Relaxed structures from a DFT study of interstitial H near the interface of Si3N4 on Si(111)

They can include metastable forms and reference structures, such as a clean host or a free molecule. Learned potentials proposed many of the starting structures, and made any amorphous part.

A periodic cell (H26N83Si172, net moment 1 μB), relaxed in r2SCAN:
281
Lattice="11.5491 0 0 0 13.3358 0 -0.9832 0.6514 26.3475" pbc="T T T"
Si 1.604 3.398 0.496
Si 7.42 6.518 0.459
Si 11.136 6.694 0.473
Si 3.609 6.932 0.573
Si 11.217 0.318 0.735
Si 5.268 3.609 0.712
Si 1.783 10.19 0.666
Si 5.68 10.215 0.725
Si 3.487 0.196 0.776
Si 9.316 10.248 0.931
Si 9.339 3.392 0.998
Si 7.486 0.193 1.154
Si 1.636 5.697 1.182
Si 11.312 9.008 1.274
Si 7.47 8.863 1.393
Si 5.437 5.771 1.533
Si 3.68 9.107 1.463
Si 1.569 12.404 1.497
Si 3.477 2.393 1.576
Si 7.255 2.486 1.61
Si 9.316 5.673 1.592
Si 5.461 12.415 1.554
Si 11.319 2.42 1.719
Si 9.429 12.43 1.809
Si 1.669 5.699 3.666
Si 11.322 9.023 3.724
Si 7.447 8.99 3.796
Si 3.635 9.062 3.821
Si 3.554 2.399 3.919
Si 7.385 2.429 3.947
Si 9.352 5.722 3.931
Si 5.511 5.757 3.893
Si 1.63 12.405 3.869
Si 5.484 12.419 3.895
Si 11.303 2.391 4.028
Si 9.425 12.399 4.088
Si 1.691 7.911 4.533
Si 3.566 4.63 4.631
Si 11.317 4.638 4.649
Si 9.399 7.957 4.619
Si 3.572 11.279 4.611
Si 7.422 11.254 4.601
Si 1.669 1.265 4.743
Si 5.484 1.296 4.71
Si 9.33 1.313 4.748
Si 7.418 4.634 4.712
Si 5.525 7.962 4.677
Si 11.334 11.218 4.686
Si 1.699 7.912 6.927
Si -0.249 4.615 7.014
Si 3.595 4.606 7.016
Si 9.386 7.945 6.983
Si 5.522 7.958 7.028
Si -0.227 11.275 7.026
Si 3.596 11.279 6.954
Si 7.42 11.281 6.976
Si 1.682 1.277 7.088
Si 5.517 1.295 7.058
Si 9.343 1.288 7.096
Si 7.45 4.623 7.055
Si 1.698 10.144 7.71
Si 9.361 10.177 7.708
Si 1.662 3.517 7.838
Si -0.227 6.83 7.753
Si 3.61 6.812 7.793
Si 7.447 6.846 7.786
Si 5.506 10.187 7.788
Si -0.256 13.516 7.834
Si 3.616 13.474 7.788
Si 5.539 3.517 7.851
Si 9.368 3.503 7.856
Si 7.413 13.492 7.857
Si 1.701 10.175 10.033
Si 9.365 10.174 10.03
Si -0.217 6.816 10.101
Si 7.436 6.832 10.134
Si 5.51 10.177 10.15
Si 3.64 13.462 10.12
Si 1.656 3.523 10.213
Si 5.585 3.514 10.237
Si 9.367 3.481 10.234
Si 3.64 6.782 10.161
Si -0.243 13.55 10.205
Si 7.417 13.481 10.25
Si -0.236 9.072 10.706
Si 3.623 2.361 10.799
Si 3.572 9.02 10.822
Si 7.462 9.064 10.831
Si 9.374 5.737 10.862
Si 1.706 12.39 10.858
Si 9.389 12.361 10.869
Si 1.7 5.752 11.001
Si 7.467 2.348 11.14
Si -0.259 2.437 11.107
Si 5.569 5.725 11.087
Si 5.488 12.352 11.077
Si -0.254 9.072 12.994
Si 3.61 2.363 13.095
Si 3.499 9.032 13.137
Si 9.383 5.807 13.181
Si 7.421 9.076 13.151
Si 9.403 12.334 13.189
Si 1.686 12.44 13.194
Si 1.794 5.802 13.395
Si -0.273 2.568 13.542
Si 5.622 5.741 13.527
Si 5.426 12.288 13.51
Si 7.548 2.326 13.619
Si 9.388 8.046 13.873
Si -0.18 11.242 13.878
Si 1.684 1.349 14.005
Si 5.458 8.09 13.995
Si 7.479 11.241 14.016
Si 3.678 4.491 14.059
Si 1.55 8.057 14.075
Si 5.396 1.222 14.16
Si -0.232 5.034 14.207
Si 3.395 11.108 14.156
Si 9.572 1.047 14.283
Si 7.654 4.678 14.33
H 7.644 11.055 15.493
N 9.697 8.219 15.595
N 5.394 8.677 15.628
N 0.168 11.217 15.624
N 1.986 1.428 15.731
N 3.61 3.88 15.68
H 6.915 2.25 15.758
N -0.529 5.867 15.83
N 1.057 8.426 15.805
N 3.017 10.465 15.819
N 9.871 13.573 15.855
N 8.084 4.838 16.037
H 9.38 9.109 15.969
H 4.265 13.53 16.008
N 4.741 1.098 16.059
H 6.131 8.308 16.228
Si 3.299 2.305 16.31
Si -0.408 7.613 16.317
Si 1.342 10.1 16.323
H 1.519 0.802 16.396
H -0.34 3.151 16.631
Si 9.717 5.017 16.634
Si 4.317 9.564 16.623
Si -0.562 12.386 16.654
N 6.946 2.357 16.77
N 10.245 3.383 16.837
Si 8.796 13.334 17.19
Si 7.067 4.025 17.27
Si 4.049 4.45 17.281
N 7.058 13.028 17.271
Si 5.972 1.145 17.444
N 5.628 4.774 17.543
H 3.219 7.643 17.514
H 8.196 7.861 17.538
H 3.467 12.239 17.519
H 1.96 5.401 17.674
N 5.227 10.582 17.665
N 9.692 11.899 17.67
N 0.66 13.061 17.734
N 3.666 8.512 17.796
N 3.306 2.896 17.884
N 2.9 5.53 18.032
N 0.996 10.4 18.025
Si 6.622 11.503 18.037
N 10.851 8.151 18.052
H 0.292 0.545 18.215
N 9.58 5.801 18.165
Si 9.626 2.729 18.282
N 9.352 1.056 18.411
Si 9.284 7.429 18.405
N 7.859 10.363 18.53
N 3.221 12.142 18.497
N 8.139 3.613 18.63
Si 1.553 11.93 18.72
H 10.112 5.378 18.919
N 5.122 1.424 19.028
Si 0.093 9.334 19.044
Si 9.254 11.211 19.145
H 0.154 3.49 19.157
Si 4.461 11.148 19.181
Si 4.444 8.372 19.304
N -0.62 2.898 19.429
N 6.136 8.116 19.369
H 7.319 1.064 19.539
Si 3.756 2.568 19.466
N 5.889 12.072 19.473
Si 3.061 5.577 19.745
Si 7.352 9.255 19.683
Si 8.683 0.67 19.936
H 1.719 1.524 19.939
N 8.484 7.778 19.999
N 10.352 10.156 20.011
N 3.709 7.116 20.145
Si 7.778 4.178 20.175
Si 5.578 13.573 20.186
N 4.054 4.161 20.275
N 6.599 5.418 20.298
N 4.139 9.81 20.268
N 8.598 12.333 20.308
N 1.192 9.002 20.358
N 1.511 11.973 20.449
N 2.442 1.984 20.486
N 1.516 6.111 20.534
Si 6.831 7.016 20.476
Si 2.205 7.685 20.835
H 9.089 7.88 20.823
N 9.271 4.524 20.932
Si 10.367 3.16 21.011
N 9.157 1.817 21.145
N 6.757 3.234 21.228
Si 5.498 4.419 21.232
N 7.204 9.944 21.216
N 4.373 12.934 21.27
Si 1.363 10.487 21.379
N 6.566 0.65 21.569
Si 2.77 12.505 21.637
Si 7.747 11.554 21.721
N 0.336 3.914 21.783
Si 10.216 10.104 21.793
Si 0.659 5.575 21.908
Si 7.602 1.962 21.974
Si 3.775 9.644 22.043
N 6.528 7.363 22.144
Si 2.064 1.97 22.208
N 2.743 10.929 22.343
N 2.74 8.253 22.378
Si 9.417 5.044 22.523
N 10.702 6.21 22.521
N 0.153 10.442 22.522
Si 6.608 8.982 22.553
N 9.127 11.176 22.604
Si 5.49 13.135 22.583
N 9.609 8.703 22.76
N 2.421 13.684 22.763
N 5.175 5.001 22.869
N 6.539 11.896 23.017
H 2.602 5.481 23.108
N 5.085 9.558 23.072
N 0.59 1.92 23.188
N 3.325 2.703 23.239
N 8.047 5.514 23.322
N 1.684 5.888 23.285
N 9.943 3.61 23.388
Si 6.45 6.122 23.395
Si 0.094 3.526 23.491
N 7.807 1.905 23.666
Si 10.483 7.48 23.655
Si 1.978 7.547 23.781
Si 8.911 9.931 23.801
Si 3.291 1.085 24.03
Si 4.38 3.864 24.004
N 4.956 13.919 24.009
N 0.429 8.213 24.128
N 7.294 9.539 24.086
Si 5.949 10.66 24.085
Si 0.203 9.953 24.185
Si 6.352 1.538 24.564
Si 9.119 2.674 24.587
Si 0.577 1.71 24.901
N 5.599 2.999 24.861
N 10.182 10.176 24.906
Si 8.348 5.711 25.009
H 3.915 7.963 24.973
H 2.054 11.175 24.989
N 9.678 6.883 25.128
N 0.625 3.492 25.16
H 6.276 3.675 25.212
N 6.722 6.46 25.152
N 2.964 7.666 25.174
H 4.954 12.265 25.233
N 10.342 1.47 25.347
H 3.321 5.551 25.328
N 1.143 10.838 25.273
H 10.143 11.097 25.326
N 2.158 1 25.38
N 3.856 4.693 25.394
N 5.052 11.259 25.381
N 8.538 4.041 25.591
H 7.668 13.339 25.605
H 8.143 11.288 25.838
N 7.061 0.771 25.863

A periodic cell (H26N83Si172, charge -1), relaxed in r2SCAN:
281
Lattice="11.5491 0 0 0 13.3358 0 -0.9832 0.6514 26.3475" pbc="T T T"
Si 1.597 3.407 0.492
Si 7.415 6.516 0.454
Si 11.124 6.691 0.452
Si 3.599 6.928 0.564
Si 11.203 0.323 0.735
Si 5.264 3.608 0.705
Si 1.77 10.188 0.656
Si 3.472 0.195 0.767
Si 5.661 10.202 0.759
Si 9.299 10.238 0.927
Si 9.327 3.4 1.007
Si 7.48 0.188 1.151
Si 1.632 5.701 1.173
Si 11.302 9.003 1.247
Si 7.463 8.851 1.406
Si 5.435 5.767 1.524
Si 3.662 9.095 1.469
Si 1.56 12.4 1.491
Si 3.476 2.389 1.568
Si 7.25 2.48 1.611
Si 9.315 5.676 1.597
Si 5.452 12.414 1.553
Si 11.315 2.423 1.717
Si 9.424 12.419 1.799
Si 1.702 5.687 3.652
Si 11.347 9 3.71
Si 3.655 9.04 3.824
Si 7.476 8.963 3.802
Si 3.585 2.379 3.909
Si 7.414 2.407 3.942
Si 5.54 5.731 3.877
Si 9.385 5.705 3.931
Si 1.654 12.386 3.859
Si 5.51 12.402 3.891
Si 11.335 2.376 4.02
Si 9.455 12.375 4.075
Si 1.714 7.892 4.541
Si 3.596 4.609 4.627
Si 11.362 4.624 4.64
Si 9.43 7.934 4.632
Si 7.452 11.231 4.593
Si 3.596 11.261 4.61
Si 1.7 1.247 4.739
Si 5.514 1.278 4.713
Si 9.365 1.29 4.737
Si 7.449 4.613 4.706
Si 5.548 7.929 4.67
Si 11.362 11.192 4.681
Si 1.745 7.884 6.936
Si -0.167 4.593 6.997
Si 3.65 4.574 7.013
Si 7.503 4.586 7.044
Si 5.564 7.903 7.014
Si 9.436 7.906 6.995
Si -0.178 11.239 7.019
Si 7.469 11.241 6.962
Si 3.642 11.251 6.951
Si 1.735 1.248 7.08
Si 5.568 1.264 7.058
Si 9.402 1.256 7.078
Si 1.747 10.117 7.723
Si 9.411 10.14 7.711
Si 9.452 3.485 7.806
Si -0.172 6.796 7.776
Si 3.651 6.773 7.811
Si 7.49 6.801 7.793
Si 5.551 10.13 7.754
Si 3.664 13.447 7.796
Si -0.2 13.482 7.83
Si 7.471 13.454 7.839
Si 1.731 3.482 7.858
Si 5.592 3.486 7.864
Si 1.77 10.142 10.048
Si 9.431 10.123 10.032
Si -0.141 6.772 10.128
Si 7.487 6.765 10.141
Si 5.571 10.099 10.096
Si 3.712 13.431 10.126
Si 1.764 3.47 10.242
Si 9.491 3.462 10.157
Si 3.69 6.73 10.184
Si 7.495 13.435 10.219
Si -0.168 13.508 10.197
Si 5.663 3.466 10.25
Si -0.165 9.033 10.724
Si 3.634 8.971 10.839
Si 7.518 8.999 10.811
Si 3.721 2.31 10.899
Si 9.442 5.694 10.869
Si 9.462 12.317 10.857
Si 1.779 12.362 10.879
Si 7.623 2.334 11.04
Si 5.561 12.26 11.001
Si -0.172 2.401 11.094
Si 1.764 5.695 11.064
Si 5.612 5.673 11.13
Si -0.168 9.028 13.014
Si 7.487 8.987 13.122
Si 3.851 2.231 13.21
Si 9.447 5.758 13.193
Si 3.561 8.988 13.159
Si 9.49 12.274 13.175
Si 1.766 12.43 13.219
Si 7.768 2.314 13.44
Si 5.535 12.178 13.379
Si -0.116 2.533 13.527
Si 1.881 5.719 13.476
Si 5.64 5.679 13.588
Si 5.828 1.071 13.944
Si 9.461 7.999 13.857
Si 7.564 11.145 13.949
Si -0.091 11.208 13.888
Si 5.517 8.05 14.037
Si 1.836 1.337 14.071
Si 1.62 8.001 14.118
Si 3.468 11.08 14.142
Si 9.737 1.003 14.232
Si 3.748 4.343 14.202
Si -0.182 4.997 14.247
Si 7.692 4.636 14.31
H 7.715 10.929 15.414
N 9.732 8.205 15.579
N 5.462 8.709 15.641
N 0.232 11.198 15.63
N 1.92 1.448 15.804
H 7.735 2.36 15.835
N 3.605 3.738 15.804
N -0.536 5.855 15.847
N 1.093 8.408 15.826
N 3.061 10.441 15.787
N 9.977 13.555 15.823
H 9.409 9.103 15.931
N 8.044 4.829 16.022
H 4.052 13.477 16.077
H 6.216 8.385 16.245
Si 6.114 0.911 16.259
Si -0.385 7.608 16.336
Si 1.405 10.093 16.348
H 1.482 0.725 16.382
N 6.961 2.368 16.498
Si 3.255 2.187 16.579
H -0.388 3.162 16.634
Si 9.667 5.031 16.635
Si 4.356 9.588 16.634
N 4.432 0.872 16.679
Si -0.493 12.367 16.667
N 10.185 3.386 16.796
N 7.154 12.926 16.938
Si 8.853 13.282 17.113
Si 6.988 3.951 17.238
Si 3.977 4.391 17.391
H 3.247 7.652 17.514
H 8.202 7.954 17.515
N 5.576 4.688 17.592
N 9.737 11.873 17.647
H 1.95 5.455 17.692
N 5.232 10.612 17.675
N 3.666 8.543 17.782
N 0.681 13.062 17.76
N 2.892 5.613 18.038
N 1.034 10.414 18.043
Si 6.603 11.6 17.961
H 3.595 12.92 17.955
N 3.125 2.965 18.074
N 10.848 8.171 18.054
H 0.342 0.575 18.206
Si 9.562 2.722 18.24
N 9.515 5.839 18.152
N 9.298 1.05 18.344
Si 9.26 7.477 18.397
N 7.815 10.431 18.525
N 8.081 3.593 18.603
N 3.221 12.215 18.59
Si 1.577 11.96 18.76
H 9.906 5.37 18.962
Si 0.081 9.37 19.049
H 0.026 3.617 19.071
Si 9.235 11.24 19.131
Si 4.483 11.245 19.183
Si 4.406 8.445 19.311
N 5.858 12.28 19.34
N -0.671 2.944 19.37
N 6.099 8.157 19.374
H 7.232 1.137 19.498
N 4.88 1.728 19.747
Si 3.557 2.652 19.694
Si 7.299 9.324 19.678
Si 3.011 5.666 19.763
Si 8.594 0.702 19.872
N 8.444 7.819 19.985
N 10.32 10.177 20.002
H 1.266 2.214 20.063
Si 7.7 4.157 20.161
N 3.645 7.209 20.151
N 6.546 5.423 20.306
N 4.127 9.887 20.267
N 8.602 12.373 20.275
Si 5.477 13.674 20.259
N 3.911 4.3 20.387
N 1.144 9.046 20.387
N 1.448 6.176 20.534
Si 6.795 7.032 20.454
N 1.475 11.981 20.49
N 2.134 2.094 20.573
H 9.051 7.908 20.807
N 9.208 4.548 20.902
Si 2.149 7.735 20.852
Si 10.307 3.195 20.952
N 9.123 1.844 21.098
Si 5.427 4.422 21.238
N 7.146 10.035 21.209
N 6.728 3.247 21.287
Si 1.312 10.518 21.408
N 4.42 12.749 21.367
N 6.672 13.836 21.619
Si 7.699 11.69 21.73
Si 2.768 12.492 21.662
N 0.226 3.956 21.778
Si 10.164 10.147 21.779
Si 0.592 5.609 21.89
Si 7.582 1.945 21.97
Si 3.74 9.68 22.046
N 6.505 7.396 22.127
Si 1.984 1.957 22.255
N 2.702 8.273 22.396
N 2.676 10.924 22.399
Si 9.373 5.059 22.499
N 10.637 6.25 22.497
Si 6.579 9.024 22.526
N 0.089 10.475 22.536
N 9.079 11.22 22.595
Si 5.506 13.073 22.642
N 9.564 8.743 22.753
N 2.432 13.702 22.77
N 5.152 5.02 22.896
H 2.525 5.478 23.104
N 5.052 9.571 23.077
N 0.53 1.936 23.215
N 6.556 11.883 23.158
N 3.28 2.723 23.282
N 8.012 5.536 23.316
N 1.613 5.899 23.284
N 9.894 3.656 23.423
Si 6.419 6.15 23.378
Si 0.037 3.55 23.482
Si 10.43 7.51 23.634
N 7.793 1.919 23.674
Si 1.928 7.558 23.775
Si 8.862 9.969 23.787
N 4.953 0.603 24.025
Si 3.295 1.11 24.032
Si 4.358 3.879 24.011
N 0.377 8.231 24.133
N 7.266 9.508 24.096
Si 5.925 10.627 24.128
Si 0.151 9.97 24.18
Si 6.34 1.555 24.568
Si 9.083 2.697 24.593
Si 0.554 1.742 24.917
N 5.581 3.015 24.885
H 3.86 8.005 24.948
N 10.133 10.209 24.912
Si 8.319 5.722 24.992
H 2.017 11.176 24.962
N 9.65 6.892 25.123
N 0.597 3.518 25.165
H 6.268 3.697 25.202
N 6.702 6.474 25.158
N 2.929 7.663 25.17
H 3.347 5.594 25.335
N 1.116 10.835 25.272
H 10.105 11.148 25.295
H 4.91 12.225 25.255
N 2.136 1.013 25.384
N 10.32 1.491 25.366
N 3.841 4.712 25.407
N 5.013 11.222 25.422
N 8.501 4.061 25.608
H 7.632 13.335 25.587
H 8.098 11.28 25.844
N 7.063 0.788 25.869

A periodic cell (H26N83Si172, charge -1), relaxed in r2SCAN:
281
Lattice="11.5491 0 0 0 13.3358 0 -0.9832 0.6514 26.3475" pbc="T T T"
Si 1.595 3.399 0.512
Si 7.41 6.521 0.47
Si 11.133 6.702 0.498
Si 3.606 6.942 0.598
Si 11.205 0.32 0.745
Si 5.264 3.616 0.72
Si 1.783 10.197 0.689
Si 5.685 10.219 0.714
Si 3.486 0.197 0.77
Si 9.314 10.247 0.943
Si 9.339 3.384 0.989
Si 7.474 0.192 1.149
Si 1.632 5.699 1.195
Si 11.312 9.01 1.297
Si 7.466 8.864 1.396
Si 5.431 5.774 1.548
Si 3.684 9.118 1.478
Si 1.567 12.413 1.503
Si 3.474 2.392 1.576
Si 7.252 2.485 1.603
Si 9.307 5.667 1.591
Si 5.455 12.413 1.557
Si 11.313 2.418 1.729
Si 9.417 12.433 1.812
Si 1.655 5.694 3.676
Si 11.308 9.021 3.736
Si 7.431 8.99 3.8
Si 3.624 9.066 3.835
Si 3.543 2.397 3.922
Si 7.371 2.425 3.943
Si 9.336 5.713 3.933
Si 5.496 5.759 3.907
Si 1.618 12.408 3.875
Si 5.469 12.415 3.9
Si 11.288 2.388 4.039
Si 9.408 12.398 4.094
Si 1.68 7.907 4.537
Si 3.555 4.626 4.635
Si 9.382 7.952 4.616
Si 3.559 11.28 4.62
Si 7.409 11.251 4.606
Si 1.66 1.264 4.747
Si 5.474 1.292 4.71
Si 7.402 4.625 4.708
Si 11.303 4.633 4.652
Si 5.513 7.965 4.687
Si 11.322 11.218 4.685
Si 9.314 1.31 4.754
Si 1.682 7.906 6.931
Si 3.582 4.599 7.019
Si 7.426 4.612 7.048
Si 11.278 4.609 7.018
Si 9.361 7.94 6.982
Si 5.506 7.962 7.041
Si -0.24 11.272 7.024
Si 3.582 11.282 6.964
Si 7.406 11.281 6.986
Si 1.67 1.272 7.094
Si 5.505 1.29 7.063
Si 9.325 1.282 7.104
Si -0.25 6.827 7.741
Si 1.685 10.139 7.708
Si 9.349 10.173 7.705
Si 1.646 3.511 7.833
Si 3.595 6.805 7.789
Si 7.426 6.831 7.78
Si 5.491 10.194 7.806
Si -0.27 13.509 7.831
Si 3.607 13.475 7.803
Si 5.521 3.509 7.859
Si 9.341 3.499 7.856
Si 7.397 13.488 7.874
Si 1.688 10.17 10.033
Si 9.35 10.17 10.028
Si -0.253 6.812 10.086
Si 7.404 6.808 10.127
Si 3.634 13.464 10.141
Si 1.634 3.516 10.204
Si 5.567 3.494 10.249
Si 9.321 3.471 10.233
Si 3.623 6.775 10.156
Si 5.494 10.196 10.174
Si -0.258 13.538 10.203
Si 7.398 13.476 10.275
Si -0.25 9.064 10.696
Si 3.599 2.363 10.819
Si 3.562 9.014 10.82
Si 7.444 9.041 10.791
Si 9.345 5.726 10.863
Si 1.699 12.384 10.858
Si 9.377 12.355 10.88
Si 1.669 5.751 10.962
Si -0.295 2.434 11.069
Si 5.54 5.702 11.097
Si 5.476 12.368 11.145
Si 7.442 2.335 11.183
Si -0.266 9.056 12.983
Si 3.575 2.365 13.118
Si 3.492 9.03 13.135
Si 7.401 9.05 13.096
Si 9.346 5.803 13.188
Si 9.4 12.298 13.203
Si 1.691 12.422 13.193
Si 1.747 5.811 13.341
Si -0.327 2.559 13.482
Si 5.58 5.711 13.552
Si 5.418 12.342 13.611
Si 7.479 2.284 13.683
Si 9.371 8.045 13.866
Si -0.167 11.215 13.87
Si 1.613 1.348 13.952
Si 5.452 8.07 13.981
Si 7.464 11.192 13.986
Si 3.58 4.506 14.069
Si 1.543 8.046 14.054
Si -0.26 5.022 14.182
Si 3.42 11.106 14.17
Si 9.587 1.006 14.301
Si 7.63 4.63 14.32
Si 5.271 1.289 14.369
H 7.709 10.823 15.405
N 9.699 8.222 15.594
N 5.429 8.671 15.615
N 0.223 11.159 15.61
N 1.752 1.497 15.695
N 3.323 3.988 15.716
N -0.542 5.856 15.826
N 1.079 8.38 15.807
N 3.053 10.421 15.82
H 7.134 1.792 15.913
N 10.02 13.552 15.87
H 9.41 9.127 15.956
N 4.627 1.474 16.084
N 8.085 4.777 16.066
H 6.256 8.43 16.157
H 1.448 0.745 16.325
Si 3.091 2.32 16.259
Si -0.406 7.605 16.304
Si 1.391 10.056 16.319
H -0.35 3.07 16.55
Si 4.36 9.552 16.623
H 6.657 13.216 16.616
Si 9.753 4.99 16.662
Si -0.445 12.341 16.651
N 7.143 2.055 16.897
N 10.293 3.365 16.895
N 7.381 12.621 16.99
Si 7.257 3.78 17.218
Si 8.952 13.264 17.186
Si 3.883 4.345 17.29
Si 5.477 2.107 17.467
N 5.55 3.924 17.493
H 3.268 7.649 17.524
H 2.182 5.826 17.611
H 8.226 7.836 17.558
H 3.578 12.488 17.576
N 5.299 10.525 17.676
N 9.859 11.859 17.726
N 0.783 13.04 17.688
N 3.701 8.517 17.81
N 3.102 2.878 17.91
N 1.053 10.373 18.022
Si 6.722 11.411 17.994
N 3.05 5.599 18.084
N -0.671 8.14 18.06
H 0.421 0.528 18.163
N 9.599 5.782 18.184
Si 9.712 2.669 18.332
N 9.424 0.999 18.446
Si 9.32 7.414 18.422
N 3.286 12.154 18.488
N 7.944 10.312 18.56
N 8.213 3.565 18.655
Si 1.63 11.91 18.695
H 10.092 5.344 18.954
Si 0.131 9.332 19.047
N 4.995 1.618 19.119
H 0.145 3.539 19.244
Si 4.541 11.197 19.151
Si 9.325 11.191 19.164
Si 4.477 8.417 19.321
N 5.952 12.18 19.329
H 7.299 1.001 19.418
N 6.166 8.108 19.375
Si 3.583 2.607 19.529
N -0.576 2.878 19.51
Si 7.404 9.224 19.701
Si 3.088 5.64 19.806
Si 8.662 0.645 19.928
H 1.44 1.865 19.968
N 8.513 7.74 20.021
N 10.394 10.13 20.04
Si 5.61 13.665 20.082
Si 7.794 4.178 20.173
N 6.574 5.405 20.208
N 3.732 7.176 20.193
N 4.008 4.196 20.288
N 4.202 9.866 20.263
N 8.618 12.312 20.312
N 1.225 9.022 20.369
N 1.53 11.971 20.421
N 2.286 2.015 20.513
Si 6.844 6.996 20.476
N 1.537 6.143 20.564
H 9.112 7.84 20.848
N 9.281 4.546 20.935
Si 2.222 7.724 20.877
N 9.124 1.817 21.128
Si 10.353 3.153 21.083
N 6.769 3.265 21.239
Si 5.49 4.42 21.218
N 7.226 9.926 21.22
N 4.397 12.952 21.173
Si 1.389 10.513 21.384
N 6.57 0.679 21.512
Si 2.796 12.537 21.575
Si 7.778 11.532 21.715
N 0.364 3.93 21.823
Si 10.254 10.091 21.811
Si 0.688 5.589 21.948
Si 7.592 1.968 21.971
Si 3.803 9.686 22.035
N 6.541 7.344 22.142
Si 2.013 1.973 22.233
N 2.78 10.976 22.326
N 2.753 8.306 22.406
Si 9.422 5.059 22.532
N 0.187 10.447 22.538
Si 5.497 13.141 22.503
N -0.826 6.205 22.56
Si 6.623 8.97 22.557
N 9.154 11.167 22.605
N 2.435 13.693 22.728
N 9.634 8.699 22.774
N 5.176 4.999 22.858
N 6.549 11.908 22.97
H 2.647 5.532 23.118
N 5.107 9.563 23.067
N 0.554 1.898 23.203
N 3.301 2.71 23.236
N 9.929 3.569 23.334
N 8.056 5.519 23.334
N 1.725 5.927 23.302
Si 6.453 6.113 23.408
Si 0.085 3.514 23.508
N 7.798 1.888 23.659
Si 10.501 7.485 23.688
Si 2.003 7.582 23.807
Si 8.93 9.931 23.807
N 4.957 13.91 23.943
Si 3.294 1.077 24.007
Si 4.369 3.86 24.001
N 7.309 9.55 24.08
Si 5.968 10.68 24.067
N 0.444 8.225 24.151
Si 0.22 9.966 24.205
Si 6.337 1.513 24.545
Si 9.109 2.656 24.577
N 5.583 2.975 24.841
Si 0.563 1.697 24.916
N 10.195 10.182 24.912
Si 8.351 5.717 25.03
H 3.93 8.005 25.016
H 2.059 11.201 25.014
N 9.681 6.891 25.145
N 0.604 3.489 25.168
H 6.247 3.642 25.231
N 6.719 6.46 25.155
N 2.982 7.691 25.201
H 4.963 12.275 25.221
N 10.326 1.461 25.347
H 3.348 5.567 25.326
N 1.15 10.855 25.293
N 2.158 0.993 25.366
N 3.868 4.701 25.391
H 10.147 11.093 25.352
N 5.069 11.271 25.366
N 8.553 4.034 25.575
H 7.645 13.316 25.605
H 8.142 11.28 25.845
N 7.027 0.743 25.85
